| Crystal | Space group | System | Functional | Result |
|---|---|---|---|---|
| PdPt₂Sb₂ | R3̄m | (112̄0) surface plane, 8.0 Å thick film | SG4 | work function 4.6 eV |
| Bi2Ge2O7 | C2/m | - | HSE06 | shortest distance between two atoms 1.741 Å |
| Sn₃PtS₈ | R3̄m | atomically thin sheet, number of layers: 1 | LDA | ionization potential 6.6 eV |
| AuAlTe₂ | I4̄2d | - | r²SCAN | shear modulus (Hill average) 20.88 GPa; Young's modulus (Hill average) 55.71 GPa; elastic constant C11 74.13 GPa; elastic constant C12 46.48 GPa; elastic constant C13 47.51 GPa; elastic constant C33 72.13 GPa |
| La₃Au₈Al₃ | P1̄ | neutral Au antisite on the Al site (8-fold site), calculated in a cell of 28 atoms | PBEsol | density of states within about 0.4 eV of the Fermi level 0.510 states/eV per atom |
| K2Sn3Te5 | C2/m | - | PBEsol | volume 36 Å³ per atom |
| Heusler Co₂FeSi | - | Cd atom occupying a Co lattice site, 1 out of 16 | GAM | density of states within about 0.4 eV of the Fermi level 0.726 states/eV per atom; spin polarisation near the Fermi level -58.14 %; net spin moment of the cell 44.33 μB; largest spin moment on one atom 2.972 μB |
| HfMo₂N₃ | P6₃22 | - | HSE06 | density of states within about 0.4 eV of the Fermi level 0.333 states/eV per atom |